NbWS4, two-dimensional (2D) nanosheet by r2SCAN+SOC → vacuum work function 6.1 eV